HSE06+D3(BJ) predicts that Hf4Se5Te3 [Pm] has a calculated smallest direct gap of 0.616 eV.
BLYP gives the (1 0 0) face of Pd3Fe [I4/mmm] (3.8 Å film) a density of states within about 0.2 eV of the Fermi level of 0.978 states/eV per atom, a spin polarisation near the Fermi level of -71.72 % and a largest spin moment on one atom of 3.376 μB.
MS0 gives the (100) surface of CaCuAl [I4/mmm] (6.5 Å film) (remark: doubtful) a density of states within about 0.2 eV of the Fermi level of 0.329 states/eV per atom.
DFT-LDA gives SnGe3 [Cmcm] a density of states within about 0.4 eV of the Fermi level of 0.076 states/eV per atom.
hybrid DFT (HSE06) gives the (100) surface of GdCoSi3 [I4mm] (6.0 Å film) a density of states within about 0.2 eV of the Fermi level of 0.194 states/eV per atom, a spin polarisation near the Fermi level of 13.49 % and a largest spin moment on one atom of 7.115 μB.
DFT-LDA predicts that the (1 0 0) face of In2CuPSe2 [I-4m2] (6.2 Å film) (remark: doubtful: it includes the strain energy of another functional's geometry) has a surface energy of 0.70 J/m2.
DFT (r2SCAN) predicts that the neutral V_Ta defect in AlNi9Ta2 [P4/mmm] (48-atom cell) has a mean outward shift of the defect site's first shell of neighbours of -0.041 Å and a largest shift of a host atom of 0.087 Å.
r²SCAN+D3(BJ) predicts that GaAl3As3Bi [R3m] has a volume of 24.6 Å³/atom.
DFT (r2SCAN) predicts that the Ta_Nb defect in A15 InNb3 (1 in 24) has a lattice constant a of 5.307 Å, a mean distance from the doped site to its 14 nearest neighbours of 3.078 Å and a change in volume per atom of 0.029 %.
SG4 gives the Cl_Se defect (next to 1 Pb and 5 Sn) in SnPbSe2 [P4/nmm] (6.25% Cl) a calculated gap between filled and empty levels of 0.000 eV.
r²SCAN+D3(BJ) gives Zn2SiF8 [C2/m] a mean electron effective mass of 0.52 m_e.
DFT (r2SCAN) predicts that Ru substituting for Sb in Cu3SbSe4 [I-42m] (1 in 4) has a density of states within about 0.4 eV of the Fermi level of 0.374 states/eV per atom.
DFT (PBEsol) predicts that the neutral S_i defect in Sc3SiS2 [Immm] (30-atom cell, from the pure elements) has a formation energy of 1.42 eV.
rMS-RPBEl gives the Se_N defect (5-fold site) in Ta4N5 [I4/m] (1 in 20) (remark: doubtful: it includes the strain energy of another functional's geometry) a substitution energy of 3.79 eV.
SCAN gives the Ga_Al defect (site 4 of 7) in Al4W [Cm] (1 in 24) a density of states within about 0.4 eV of the Fermi level of 0.312 states/eV per atom.
HSE12+SOC predicts that the (1 1 0) face of AuRbC2 [P4/mmm] (6.3 Å film) (remark: doubtful: it includes the strain energy of another functional's geometry) has a surface energy of 0.13 J/m2.
LAK gives a 2D slab of molybdenum dioxydichloride [Pmc2_1] (2 layers) an ionization energy of 8.50 eV.
MACE-MPA-0 (machine-learned potential) predicts that TiTl2LiCl6 [R-3] has a volume of 24.9 Å³/atom.
rVV10 gives Cu2K2SiC3 [I4mm] (remark: doubtful: it includes the strain energy of another functional's geometry) a formation energy of 0.39 eV/atom.
DFT (PBEsol) gives a neutral Ti-on-Pt antisite (site 2 of 5) in Ti3NbPt12 [P4/mmm] (32-atom cell) a density of states within about 0.4 eV of the Fermi level of 0.714 states/eV per atom.
hybrid DFT (HSE06) gives the (0 1 0) face of SnPb4SSe4 [C2/m] (4.3 Å film) a calculated smallest direct gap of 2.042 eV.
rSCAN predicts that the neutral Hf_Pt defect in PtHfGe [Pnma] (24-atom cell, from the pure elements) (remark: doubtful: it includes the strain energy of another functional's geometry) has a formation energy of 1.88 eV.
HSE06+BSE predicts that a 2D slab of CaGe2P2 [R-3m] (1 layer) has a binding energy of the lowest direct exciton of 0.369 eV.
r²SCAN-L gives Ni substituting for Fe in Sr3TiFe2O9 [P-3m1] (1 in 6) (remark: doubtful: it includes the strain energy of another functional's geometry) a substitution energy of 1.49 eV.